## Mg4In3Ga (P4/mmm), (110) surface, 9.1 Å film
LDA results
remark: doubtful: it includes the strain energy of another functional's geometry
surface energy: 0.7 J/m2

## rhombohedral AuSr2N (11-20) (R-3m), 5.7 Å film
rev-vdW-DF2 results
surface energy: 0.9 J/m2

## tetragonal Zn3CoTi4 (1 1 0) (P4/mmm), 6.4 Å film
HSEsol results
remark: doubtful: it includes the strain energy of another functional's geometry
surface energy: 1.6 J/m2

## orthorhombic PtZrSi2 (0 0 1) (Cmcm), 5.9 Å film
HISS results
remark: doubtful: it includes the strain energy of another functional's geometry
surface energy: 1.8 J/m2